At the DFT (r2SCAN) level, substitutional Ag at the Al site of the Σ5 (310)[001] symmetric tilt grain boundary in CsCl-type NiAl (substitutional at the most open Al site, one solute per 0.78 nm²) (remark: not checked against measurements) shows a solute binding energy relative to a substitutional site in bulk NiAl, negative if bound of -0.63 eV.